{"compound": "amorphous SiO2 with 4.1 OH per nm²", "system": "reaction [C2H3O2]* + HfCp(NMe2)3 → NMe2* + [C2H3O2]Hf(C5H5)(NMe2)2 (HfCp(NMe2)3 = (cyclopentadienyl)tris(dimethylamido)hafnium) at a full inhibitor layer of acetic acid (bound by AcOH + OH* → C2H3O2* + H2O; 3.4 per nm²), less one molecule per cell,, 1.45 nm² cell", "method": "optB88-vdW//r2SCAN+rVV10", "remark": "not checked against measurements; one patch of a glass that a learned potential made; the slab has a lower form", "reaction energy (from the separated reactants to the adsorbed products) [eV]": -1.20}
{"compound": "indium gallium zinc oxide", "space_group": "R3m", "system": "Zn-site As, ordered model, charge +3", "method": "PBEsol", "remark": "its small supercell probably lowers the symmetry", "on-site force constant of As (softest direction) [eV/Å²]": 32.6, "on-site force constant of As (intermediate direction) [eV/Å²]": 43.2, "on-site force constant of As (stiffest direction) [eV/Å²]": 43.3}
{"compound": "monoclinic HfO2(-111) hydroxylated to 2.3 bridged and 2.3 terminal OH groups/nm²", "system": "surface Hf atom (bonded to 6 O, and to N of the adsorbate; 1.5 Å below the adsorbate-free surface's top heavy atom) beside the adsorbed product of the step O-H* + O-Hf(C5H5)(NMe2)2* → (O)2Hf(C5H5)(NMe2)* + HNMe2 (earlier: HfCp(NMe2)3 binds at O-H and loses NMe2 as HNMe2), coverage 0.76 per nm²", "method": "r2SCAN+rVV10", "remark": "the product may have lower forms", "shortest bond length Hf-O [Å]": 2.11, "longest bond length Hf-O [Å]": 2.20, "bond length Hf-N (to the adsorbate) [Å]": 2.33}
{"compound": "diffusion of the interstitial H along the Σ13 (510)[001] symmetric tilt grain boundary in diamond-cubic Si", "system": "charge 0", "method": "r²SCAN", "remark": "not checked against measurements", "migration barrier (along [001]) [eV]": 0.70, "migration barrier (along [1-50]) [eV]": 0.65, "migration barrier in the easiest direction minus the bulk's [eV]": 0.26, "migration barrier in the easiest direction minus the bulk's, plus the segregation energy [eV]": -0.48}
{"compound": "Re substituting for Mo at the Σ5 (310)[001] symmetric tilt grain boundary in bcc Mo", "system": "one Re atom per 0.31 nm² of boundary, pulled along its normal at 0 K with the lateral lattice held, 52-site bicrystal 5.2 Å across at its narrowest with boundaries 13 Å apart, strain counted from the clean bicrystal's length, tension positive", "method": "r²SCAN", "normal stress (at 12% strain) [GPa]": 27.0}
{"compound": "Ti–O bond cleavage by F⁻ in the titanium silicate cluster model Ti(OH)3-OSi(OH)3 in aqueous solution", "system": "3 further explicit waters, etchant at 1 mol/L, a path on which the metal first binds the new group", "method": "PBE0-D3(BJ)/SMD//B3LYP-D4", "remark": "this method missed its lab check; the change with temperature is unreliable; the metal has fewer neighbors than in many solids, so may react far more easily than its film; the metal may hold too few waters; ωB97M-V's barriers on metals are below measured ones; forms with a further bridge, which can be much lower, were left out", "log10 of the Eyring rate per bond in s⁻¹ (80 °C, 1 mol/L of etchant)": 5.8}
{"compound": "β-Si3N4(0001) with 6.0 NH2 and 6.0 NH per nm²", "system": "etch step (*N)2(*NH)Si(CH3) + HF(g) → (*N)2SiF(CH3)···*NH2 (HF adding across the Si-N back bond (to *NH)), 1.50 nm² cell", "method": "r2SCAN+rVV10", "change in the cell's outward dipole (with the products adsorbed, from the surface before the step) [e Å]": -0.12}
{"compound": "ruthenium aluminide", "space_group": "Pm-3m", "system": "Cr substituting for Al at the (112) antiphase boundary, with a shift of 1/2[11-1], after sliding sideways from the ideal structure", "method": "PBEsol on r2SCAN geometries", "remark": "not checked against measurements; this method finds another magnetic state", "segregation energy (on the site nearest the fault plane, negative if bound) [eV]": -0.362}
{"compound": "single Ti atom adsorbed at an A-type, square-microfaceted step of Ru(0001)", "method": "transition-state theory on RPBE with PBEsol's prefactor", "remark": "the same calculation in r2SCAN+rVV10 missed its lab check on barriers", "rate per path of hopping along the step's foot (25 °C) [s⁻¹]": 320, "rate per path of hopping along the step's foot (100 °C) [s⁻¹]": 35000, "rate per path of hopping along the step's foot (250 °C) [s⁻¹]": 7.4e+06, "rate per path of hopping along the step's foot (400 °C) [s⁻¹]": 1.4e+08}
{"compound": "the gas-phase reaction GaMe2(OiPr) + H2O → GaMe(OH)(OiPr) + CH4", "method": "ωB97M(2)//PBE0-D3(BJ)", "remark": "not checked against measurements; the barrier from the reactants' complex may be much higher", "activation enthalpy at 298 K (one step, from separated reactants) [kJ/mol]": 66.0}
{"compound": "ScCp3 adsorbed on hydroxylated α-Al2O3(0001), with 15.3 bridging OH per nm²", "system": "coverage 0.73 per nm², intact", "method": "ωB97M-V//r2SCAN+rVV10", "remark": "not checked against measurements", "adsorption energy (negative if bound) [eV]": -0.95}